r²SCAN gives Cd at the Ga position in ZB gallium monoarsenide a Bader charge of the Cd atom (defect charge -1) of 0.50 e.
r²SCAN predicts that Cd at the Al position in InAl₇N₈ (space group #8) (alloy with ordered site occupancy, 2a crystallographic site with 4 adjacent nitrogen atoms, 1.91 Å away on average) has a Bader charge of the Cd atom (defect charge -1) of 0.95 e.